[r2SCAN+U] Ni4TiGeO8 [F-43m]: formation energy per atom = -1.9 eV/atom
[HSE06 + spin-orbit coupling] beta-hafnium molybdate [C2/c], CB electrons: S (600 K, doping 1e+18 cm⁻³) = -682 μV K⁻¹, S (600 K, doping 1e+19 cm⁻³) = -484 μV K⁻¹, S (600 K, doping 1e+20 cm⁻³) = -290 μV K⁻¹, S (600 K, doping 1e+21 cm⁻³) = -126 μV K⁻¹